{"formula": "non-crystalline In–Ga–Zn oxide with [In]:[Ga]:[Zn] = 1:3:2", "case": "Ga atom (bonded to 4 O; 3.44 Å from the defect) at an O vacancy (charge +2; the missing O was bonded to 2 Ga and 1 Zn; nearest metals Ga at 2.0 Å, Zn at 2.2 Å, Ga at 2.2 Å, Ga at 2.9 Å and Ga at 2.9 Å)", "xc": "r2SCAN", "remark": "such values missed their lab check; a learned potential made the glass", "⁷¹Ga C_Q [MHz]": 14.0, "electric field gradient asymmetry parameter": 0.77}
{"formula": "amorphous Ga-Zn mixed oxide with a molar Ga-to-Zn ratio of 1:2", "case": "Ga atom (bonded to 4 O; 3.19 Å from the defect) at an O vacancy (charge +2; the missing O was bonded to 3 Zn; nearest metals Zn at 1.8 Å, Zn at 1.9 Å, Ga at 3.0 Å, Ga at 3.1 Å and Ga at 3.2 Å)", "xc": "r2SCAN", "remark": "such values missed their lab check; a learned potential made the glass; includes a lasting rearrangement of the glass; the sign means little, as η is near 1", "⁷¹Ga C_Q [MHz]": -16.5, "electric field gradient asymmetry parameter": 0.99}
{"formula": "amorphous In-Ga oxide (In:Ga = 1:5)", "case": "Ga atom (neighbours O at 1.83, 1.84, 1.99 and 2.26 Å; H at 1.57 Å; nearest metal In at 3.05 Å; 1.57 Å from the defect) at interstitial H (charge -1; as H on metal; nearest metals Ga at 1.6 Å, In at 2.1 Å, Ga at 3.0 Å, Ga at 3.0 Å and Ga at 3.3 Å)", "xc": "HSE06 on r2SCAN geometries", "remark": "such values missed their lab check; a learned potential made the glass; usually not the lowest form at this charge; the sign means little, as η is near 1", "⁷¹Ga C_Q [MHz]": -25.1, "electric field gradient asymmetry parameter": 0.95}
{"formula": "amorphous In-Ga-Zn oxide (In:Ga:Zn = 1:2:1)", "case": "Ga atom (bonded to 5 O at 1.87 to 2.01 Å), defect-free, quenched sample 7", "xc": "LAK on r2SCAN geometries", "remark": "such values missed their lab check; a learned potential made the glass", "⁷¹Ga C_Q [MHz]": -23.8}